DFT results

1. La_Si substitution in the Ru(0001)/amorphous SiO<sub>2</sub>/Ru(0001) sandwich containing 1.1 extra O per nm², 2.8 Å from the electrode's outer plane at interface 1, at a site bonded to 4 O, 10.5×10¹³ per cm²: r2SCAN meta-GGA (remark: one site in one model; includes another atom's leaving its site; only its sign was checked against measurements) Δφ<sub>bn</sub> (positive if EWF rises) 0.29 eV
2. Al_Ti in an MIM capacitor (orthorhombic Hf<sub>0.5</sub>Zr<sub>0.5</sub>O<sub>2</sub> insulator, TiN(111) electrodes), in the electrode's outer plane at interface 1, at a site bonded to 3 N + 1 O + 1 Zr, 6.3×10¹³ per cm²: DFT (PBEsol) (remark: one site in one model; includes another atom's leaving its site; the oxide holds a little charge at the Fermi level; only its sign was checked against measurements) Δφ<sub>bn</sub> (positive if EWF rises) 0.03 eV
3. W vacancy in a stack of amorphous Al2O3 between W(110) electrodes with 6.2 more O per nm², in the electrode's outer plane at interface 1, at a site bonded to 2 O + 6 W, 8.8×10¹³ per cm²: r2SCAN meta-GGA (remark: one site in one model; includes a wider rearrangement of the stack; only its sign was checked against measurements) Δφ<sub>bn</sub> (positive if EWF rises) 0.36 eV
4. substitutional Al on the Ti site in the TiN(001)/m-ZrO<sub>2</sub>(010)/TiN(001) MIM stack, O-rich by 5.5 per nm², 1.0 Å from the electrode's outer plane at interface 1, at a site bonded to 5 N + 1 O, 9.2×10¹³ per cm²: DFT (PBEsol) (remark: one site in one model; the defect moves or rebonds away from this site; only its sign was checked against measurements) Δφ<sub>bn</sub> (positive if EWF rises) -0.05 eV
5. interstitial O in a stack with an a-HfO<sub>2</sub> dielectric, TiN(111) top and bottom electrodes and 5.2 extra O per nm², 1.3 Å from the electrode's outer plane at interface 2, 8.6×10¹³ per cm²: DFT (PBEsol) (remark: one site in one model; the defect moves or rebonds away from this site; includes a wider rearrangement of the stack; the oxide holds a little charge at the Fermi level; only its sign was checked against measurements) Δφ<sub>bn</sub> (positive if EWF rises) 0.34 eV
6. interstitial O in a stack of amorphous HfO2 between TaN(001) electrodes, 2.1 Å from the electrode's outer plane at interface 1, 8.0×10¹³ per cm²: LAK (remark: one site in one model; only its sign was checked against measurements) Δφ<sub>bn</sub> (positive if EWF rises) -0.06 eV
7. substitutional F at the O site in an amorphous Al<sub>2</sub>O<sub>3</sub> stack between TaN(001) electrodes, 2.0 Å from the electrode's outer plane at interface 1, at a site bonded to 2 Al + 1 Ta, 8.0×10¹³ per cm²: DFT (PBEsol) (remark: one site in one model; only its sign was checked against measurements) Δφ<sub>bn</sub> (positive if EWF rises) -0.20 eV
8. interstitial F in a stack with an a-Al<sub>2</sub>O<sub>3</sub> dielectric and Ru(0001) top and bottom electrodes, 2.2 Å from the electrode's outer plane at interface 1, 10.5×10¹³ per cm²: HSE06 hybrid DFT (remark: one site in one model; another form of the defect shifts it differently; run without spin; only its sign was checked against measurements) Δφ<sub>bn</sub> (positive if EWF rises) 0.15 eV